Compound  System  Method  Remark  Result
gaseous RuO2H2  name: dihydridodioxoruthenium  r2SCAN-D4//ωB97X-D3(BJ)  not checked against measurements; the double hybrid and the other functionals disagree  ionisation energy (vertical) 10.83 eV
OH overlayer on the Al-terminated (110) face of γ-TiAl  cell cross-section 1.37 nm^2  rev-vdW-DF2  -  surface work function at 0.7 adsorbates/nm² 4.16 eV; average net Bader charge on each adsorbate at 0.7 nm^-2 -0.97 e; surface work function at 2.2 adsorbates/nm² 3.93 eV; average net Bader charge on each adsorbate at 2.2 nm^-2 -0.92 e; surface work function at 8.8 adsorbates/nm² 3.22 eV; average net Bader charge on each adsorbate at 8.8 nm^-2 -0.88 e